Q: What does optB88-vdW give for monoclinic Nb<sub>7</sub>ReRh<sub>8</sub> in C2/m (far pair)?
A: The mean density of states in a window of roughly ±0.4 eV centred on E<sub>F</sub> is 0.786 states/eV per atom.

Task: estimate the PBEsol result for a neutral Co-on-Nb antisite in Nb2Cr3Co in R-3m (24-atom cell).
Answer: mean density of states in a window of roughly ±0.4 eV centred on E<sub>F</sub> 1.298 states/eV per atom, spin polarization around the Fermi energy -2.51 %, total magnetic moment per cell 0.100 μ_B and largest single-site spin moment (m<sub>max</sub>) 0.849 μ_B

Q: What does PBEsol give for an iron substitutional on iridium in tetragonal TaIrNiZn in I-4m2 (1 in 8)?
A: The mean density of states in a window of roughly ±0.4 eV centred on E<sub>F</sub> is 0.438 states/eV per atom.

Task: estimate the r2SCAN+SOC result for a neutral vacancy on the molybdenum sublattice (site 6 of 7) in triclinic W<sub>2</sub>Mo<sub>13</sub> in P-1 (30-atom cell).
Answer: mean density of states in a window of roughly ±0.4 eV centred on E<sub>F</sub> 0.596 states/eV per atom

Task: estimate the HSE06 result for a neutral cobalt-on-iron antisite (next to 4 Fe, 4 Mn and 4 Ni) in monoclinic MnFe<sub>4</sub>CoNi<sub>2</sub> in P2/m (32-atom cell).
Answer: mean density of states in a window of roughly ±0.4 eV centred on E<sub>F</sub> 0.357 states/eV per atom, spin polarization around the Fermi energy -41.37 %, total magnetic moment per cell 73.75 μ_B and largest single-site spin moment (m<sub>max</sub>) 3.616 μ_B

Task: estimate the HSE03 result for a tin substitutional on niobium in hexagonal NbAu<sub>2</sub> in P6/mmm (1 in 9).
Answer: mean density of states in a window of roughly ±0.4 eV centred on E<sub>F</sub> 0.398 states/eV per atom

Q: What does r2SCAN+rVV10 give for ZrNi4P2 in P42/mnm?
A: The mean density of states in a window of roughly ±0.4 eV centred on E<sub>F</sub> is 0.678 states/eV per atom.

Q: What does r2SCAN+SOC give for tetragonal Ti<sub>2</sub>Ag in I4/mmm?
A: The mean density of states in a window of roughly ±0.4 eV centred on E<sub>F</sub> is 0.723 states/eV per atom.

Q: What does r²SCAN give for a neutral argon interstitial defect in monoclinic La<sub>2</sub>AuGe in P2<sub>1</sub>/m (32-atom cell)?
A: The mean density of states in a window of roughly ±0.4 eV centred on E<sub>F</sub> is 0.822 states/eV per atom.

Task: estimate the PBEsol result for Mn3GaN in Pm-3m.
Answer: mean density of states in a window of roughly ±0.4 eV centred on E<sub>F</sub> 0.768 states/eV per atom, spin polarization around the Fermi energy -14.92 % and largest single-site spin moment (m<sub>max</sub>) 0.904 μ_B
As measured, it has an ordered moment of 2.34 μB (cubic, for Mn, 4.2 K).

Q: What does r²SCAN give for Sn substituting for Ga in Ti2GaN in P63/mmc (1 in 8)?
A: The mean density of states in a window of roughly ±0.4 eV centred on E<sub>F</sub> is 0.429 states/eV per atom.

Q: What does r²SCAN give for orthorhombic VNi in Pmma (remark: doubtful: the cells may be in different spin or electronic states, so their differences needn't come from the stated change)?
A: The mean density of states in a window of roughly ±0.4 eV centred on E<sub>F</sub> is 0.903 states/eV per atom.

Task: estimate the AM05 result for Hf3Rh2In3 in P31m.
Answer: mean density of states in a window of roughly ±0.4 eV centred on E<sub>F</sub> 0.469 states/eV per atom

Q: What does optB88-vdW give for monoclinic Ag<sub>8</sub>Ga<sub>3</sub> in C2/m?
A: The mean density of states in a window of roughly ±0.4 eV centred on E<sub>F</sub> is 0.283 states/eV per atom.

Task: estimate the r²SCAN result for hexagonal CoMg<sub>7</sub>Zn in P-6.
Answer: mean density of states in a window of roughly ±0.4 eV centred on E<sub>F</sub> 0.503 states/eV per atom and ΔE<sub>mix</sub> vs. P-62m CoZn<sub>8</sub> and P-62m CoMg<sub>8</sub> -24.90 meV per atom

Task: estimate the r2SCAN+D4 result for a neutral vacancy on the zinc sublattice (site 3 of 4) in monoclinic AgCu<sub>4</sub>Zn<sub>8</sub> in C2/m (26-atom cell).
Answer: mean density of states in a window of roughly ±0.4 eV centred on E<sub>F</sub> 0.260 states/eV per atom

Task: estimate the SG4 result for Ir8SiO15 in P1 (far pair).
Answer: mean density of states in a window of roughly ±0.4 eV centred on E<sub>F</sub> 0.577 states/eV per atom

Q: What does HSE06 give for a (001) slab of orthorhombic AuSb in Pnma (11.2 Å film)?
A: The mean density of states in a window of roughly ±0.4 eV centred on E<sub>F</sub> is 0.389 states/eV per atom.

Task: estimate the PBEsol result for a neutral Sr vacancy in SrYGa in P4/nmm (24-atom cell).
Answer: mean density of states in a window of roughly ±0.4 eV centred on E<sub>F</sub> 0.888 states/eV per atom

Q: What does HSEsol give for a neutral Te-on-Ti antisite (site 1 of 2) in Ti3NTe in Cmcm (30-atom cell)?
A: The mean density of states in a window of roughly ±0.4 eV centred on E<sub>F</sub> is 0.472 states/eV per atom.

Q: What does WC give for an arsenic substitutional on silicon (next to 1 Hf, 5 Si, 1 Ta and 3 V) in monoclinic HfTaVSi<sub>6</sub> in P2 (1 in 24)?
A: The mean density of states in a window of roughly ±0.4 eV centred on E<sub>F</sub> is 0.304 states/eV per atom.

Q: What does r²SCAN give for trigonal Zr<sub>3</sub>Cu<sub>4</sub>Ge<sub>2</sub> in P31m?
A: The mean density of states in a window of roughly ±0.4 eV centred on E<sub>F</sub> is 0.355 states/eV per atom.

Q: What does vdW-DF2 give for an iridium substitutional on ruthenium in hexagonal La<sub>2</sub>RuCo<sub>3</sub> in P6<sub>3</sub>/mmc (1 in 6)?
A: The mean density of states in a window of roughly ±0.4 eV centred on E<sub>F</sub> is 1.561 states/eV per atom.

Task: estimate the vdW-DF-C09 result for a cadmium substitutional on aluminum in Ta<sub>4</sub>AlC<sub>3</sub> MAX phase (25% Cd).
Answer: mean density of states in a window of roughly ±0.4 eV centred on E<sub>F</sub> 0.287 states/eV per atom

Task: estimate the optPBE-vdW result for Na substituting for Rh in Ti2Rh in I4/mmm (1 in 9).
Answer: mean density of states in a window of roughly ±0.4 eV centred on E<sub>F</sub> 0.728 states/eV per atom

Task: estimate the r2SCAN+SOC result for the neutral yttrium self-interstitial in cubic Y<sub>4</sub>Bi<sub>3</sub> in I-43d (28-atom cell).
Answer: mean density of states in a window of roughly ±0.4 eV centred on E<sub>F</sub> 0.884 states/eV per atom

Q: What does PBEsol give for cubic MgPtPdGe in F-43m?
A: The mean density of states in a window of roughly ±0.4 eV centred on E<sub>F</sub> is 0.452 states/eV per atom.

Task: estimate the OFR2 result for a neutral molybdenum-on-titanium antisite (12-fold site) in orthorhombic Ti<sub>3</sub>WMo<sub>2</sub>B<sub>4</sub> in Amm2 (30-atom cell).
Answer: mean density of states in a window of roughly ±0.4 eV centred on E<sub>F</sub> 0.343 states/eV per atom

Q: What does optB88-vdW give for a silicon substitutional on gallium in rhombohedral Ba<sub>2</sub>Au<sub>6</sub>ZnGa in R-3m (1 in 4)?
A: The mean density of states in a window of roughly ±0.4 eV centred on E<sub>F</sub> is 0.393 states/eV per atom.

Task: estimate the HSE06 result for a neutral vacancy on the rubidium sublattice (8-fold site) in tetragonal Rb<sub>3</sub>PtO<sub>4</sub> in I4/mmm (32-atom cell) (remark: doubtful: the run may have ended in a false, metastable or unconverged electronic or spin state).
Answer: mean density of states in a window of roughly ±0.4 eV centred on E<sub>F</sub> 0.451 states/eV per atom

Q: What does HSE06 give for a gold substitutional on nickel in hexagonal ScNi<sub>2</sub>Al<sub>3</sub> in P6<sub>3</sub>/mmc (1 in 16)?
A: The mean density of states in a window of roughly ±0.4 eV centred on E<sub>F</sub> is 0.307 states/eV per atom.

Q: What does PBEsol give for an iron substitutional on rhodium (next to 8 Rh and 4 Ru) in tetragonal Ru<sub>4</sub>Rh<sub>5</sub> in I4/mmm (1 in 15)?
A: The mean density of states in a window of roughly ±0.4 eV centred on E<sub>F</sub> is 1.028 states/eV per atom, the spin polarization around the Fermi energy is -2.76 %, the total magnetic moment per cell is 1.591 μ_B and the largest single-site spin moment (m<sub>max</sub>) is 2.405 μ_B.